Calculated properties

Within HSE06 ΔSCF on r²SCAN+rVV10 geometries, a surface Si atom (bonded to O and 2 Si, and to Cl of the adsorbate; 1.5 Å below the adsorbate-free surface's top heavy atom) beside reacted GeCl4 (split into Cl3Ge (on Si) and Cl (on Si)) on Si(100)-(2×1), with one OH and one H on each dimer, and every OH on the same side of the row (coverage 0.85 per nm²) (remark: its lab check passed, but had no case like this; the surface is metastable, as it has a lower form; includes a rearrangement of the slab; other products may be lower) is found to have a BE(Si 2p3/2) relative to E_vac of the surface prior to adsorption (single-line experimental calibration) of 105.41 eV and a Si 2p3/2 core-level shift with respect to the substrate line of 1.73 eV.